Computed values

DFT (r2SCAN) predicts that Zn4CaSrN4 (#164) has a total magnetic moment per atom of 0.0 μB per atom.
DFT (r2SCAN) predicts that NiSeS (#31) has a total magnetic moment per atom of 0.0 μB per atom.
r²SCAN+D4 predicts that C4O2N4S2 (Pnnm) has a total magnetic moment per atom of 0.0 μB per atom.
r²SCAN+rVV10 gives K2TeI6 (#128) a total magnetic moment per atom of 0.0 μB per atom.
DFT (r2SCAN) predicts that Ga3Au7Ni2 (#123) has a total magnetic moment per atom of 0.0 μB per atom.
r²SCAN+rVV10 gives Sn4BiAsTe4 (#166) a total magnetic moment per atom of 0.0 μB per atom.
DFT (r2SCAN) gives Ru7Sc4Ge6 (#229) a total magnetic moment per atom of 0.0 μB per atom.
r²SCAN+rVV10 gives Li3BO3 (#62) a total magnetic moment per atom of 0.0 μB per atom.
r²SCAN+D4 predicts that PBr4Cl3 (P21/m) has a total magnetic moment per atom of 0.0 μB per atom.
r²SCAN+rVV10 gives KRuO2 (C2/m) (remark: the magnetic order is undecided) a total magnetic moment per atom of 0.2 μB per atom.
DFT (r2SCAN) predicts that OsSr2H6 (#225) has a total magnetic moment per atom of 0.0 μB per atom.
r²SCAN+rVV10 gives CdNa2Se2 (#122) a total magnetic moment per atom of 0.0 μB per atom.
r²SCAN+rVV10 predicts that InBiO3 (#62) has a total magnetic moment per atom of 0.0 μB per atom.
DFT (r2SCAN) gives BiGd4O4Br (#131) a total magnetic moment per atom of 0.0 μB per atom.
r²SCAN+D4 predicts that HfTeSe (#156) has a total magnetic moment per atom of 0.0 μB per atom.
r²SCAN+U gives Co2Sr2O5 (#55) a total magnetic moment per atom of 0.0 μB per atom.
r²SCAN+rVV10 predicts that BeZn2MgTe4 (#121) has a total magnetic moment per atom of 0.0 μB per atom.
DFT (r2SCAN) gives Gd2CI (#194) a total magnetic moment per atom of 3.7 μB per atom.
DFT (r2SCAN) predicts that Cu2SiS3 (#36) has a total magnetic moment per atom of 0.0 μB per atom.
DFT (r2SCAN) gives SrOs2O6 (Pmma) a total magnetic moment per atom of 0.0 μB per atom.
r²SCAN+U gives FeNd2O5 (#5) (remark: 4f moments left out) a total magnetic moment per atom of 0.0 μB per atom.
r²SCAN+rVV10 predicts that SrCu2S2 (I4/mmm) has a total magnetic moment per atom of 0.0 μB per atom.
rev-vdW-DF2 predicts that ScBC (#63) has a total magnetic moment per atom of 0.0 μB per atom.
DFT (r2SCAN) gives Ir2NiTa (#123) a total magnetic moment per atom of 0.2 μB per atom.